Computed values

* SrCaGeS$_4$ (Fdd2): DFT-HSE06 E$_f$ -1.5 eV/atom
* Mg$_9$Si$_5$ (P6$_3$/m), Pb substituting for Mg (4-fold site), 1 in 18: BEEF-vdW N(E) within ~0.4 eV of E$_F$ 0.178 states/eV per atom
* BaMg$_2$Ge$_2$ (I4/mmm), Sn substituting for Mg, 1 in 10: DFT-HSE06 N(E) within ~0.4 eV of E$_F$ 0.314 states/eV per atom
* PdAu$_5$In$_2$ (Pbam): DFT-HSE06 N(E) within ~0.4 eV of E$_F$ 0.282 states/eV per atom
* (10-10)-oriented Sc$_4$PtCu$_2$Ga surface (R-3m), 5.3 Å film: DFT-HSE06 (remark: doubtful: it includes the strain energy of another functional's geometry) surface energy 1.6 J/m^2
* (001)-oriented Na$_4$TlI$_5$ surface (Immm), 11.5 Å film: HSEsol calculated lowest direct band-gap energy E$_{dir}$ 3.595 eV
* Ir$_3$RhAl$_4$ (I4/mmm), Ge substituting for Al, 1 in 16: DFT-HSE06 substitution energy 2.6 eV
* (010)-oriented Y$_6$RhZn$_5$ surface (Cmmm), 14.8 Å film: optPBE-vdW N(E) within ~0.2 eV of E$_F$ 0.786 states/eV per atom
* luzonite Cu$_3$AsS$_4$: WC N(E) within ~0.4 eV of E$_F$ 0.207 states/eV per atom
* ScHf$_5$C$_6$ (C2/m): DFT-PBEsol Debye temperature from elastic constants 550.2 K
* TiS (P-6m2), Re substituting for Ti, 1 in 18: rev-vdW-DF2 N(E) within ~0.4 eV of E$_F$ 0.416 states/eV per atom
* Ca$_2$CrNbO$_6$ (P2$_1$/c): DFT-PBEsol (remark: not the ground state) Debye temperature from elastic constants 673.9 K
* (11-20)-oriented MnNi$_3$Ga$_2$ surface (P-3m1), 8.1 Å film: DFT-HSE06 net magnetization 1.0 μB per atom
* Mg10LaPd2 (P-1): DFT-r2SCAN N(E) within ~0.4 eV of E$_F$ 0.489 states/eV per atom
* (100)-oriented Fr$_2$SnI$_4$ surface (I4/mmm), 6.1 Å film: MS0 calculated band gap 1.7 eV
* (10-10)-oriented MgFe$_2$ surface (P6$_3$/mmc), 12.4 Å film: WC work function Φ 3.6 eV
* (11-20)-oriented InBi surface (P-6m2), 12.0 Å film: DFT-r2SCAN N(E) within ~0.2 eV of E$_F$ 0.594 states/eV per atom
* zinc-blende AlAs (F-43m), (110) surface, 12.1 Å film: DFT-r2SCAN calculated band gap 1.4 eV [lab value: bulk AlAs (cubic, F-43m): band gap = 2.16 eV (indirect)]
* B2 NiMn: revTPSS net magnetization 2.3 μB per atom
* Ba$_7$Tl$_{12}$Zn$_2$S$_{14}$ (P1), close pair: HISS (remark: doubtful: it includes the strain energy of another functional's geometry) pairwise interaction energy ΔE$_{int}$ (positive = repulsive) -0.735 eV
* AuCu5Sn3Bi3 (P3m1), neutral Au interstitial, 36-atom cell: DFT-HSE06 N(E) within ~0.4 eV of E$_F$ 0.328 states/eV per atom
* Ta$_4$NbFe (C2/m): DFT-PBEsol volume per atom 16 Å^3/atom
* PtNi$_5$Al$_6$ (Cmmm): r2SCAN+rVV10 volume per atom 12 Å^3/atom
* Zr$_2$ZnAl, thin (010)-oriented layer, about 8 Å thick (on the ordered crystal's own axes): DFT-r2SCAN calculated band gap 0.0 eV
* PdAgZn2 (Fm-3m), (110) surface, 10.8 Å film: DFT-HSE06 (remark: doubtful: it includes the strain energy of another functional's geometry) surface energy 1.0 J/m^2
* (100)-oriented CsZnInP$_2$ surface (C2/m), 13.3 Å film: HISS+SOC (remark: doubtful: it includes the strain energy of another functional's geometry) surface energy 0.4 J/m^2
* V$_4$CrW (P2/m): DFT-HSE06 volume per atom 13 Å^3/atom
* Mg6Ga5N (R-3c): DFT-r2SCAN N(E) within ~0.4 eV of E$_F$ 0.253 states/eV per atom
* La$_3$NPBi (P2$_1$/m): OFR2 N(E) within ~0.4 eV of E$_F$ 0.129 states/eV per atom
* (11-20)-oriented ordered In$_{0.75}$Ga$_{0.25}$P$_{0.25}$Sb$_{0.75}$ surface (R3m), 11.1 Å film: HISS calculated lowest direct band-gap energy E$_{dir}$ 1.381 eV
* SrMnSi, (100) film, about 10 Å thick (on the ordered crystal's own axes): DFT-PBEsol work function Φ 3.1 eV
* MgPtO3 (R3c), Cu substituting for Mg, 1 in 8: DFT-r2SCAN (remark: doubtful) optical extinction coefficient at a wavelength of 589 nm 0.485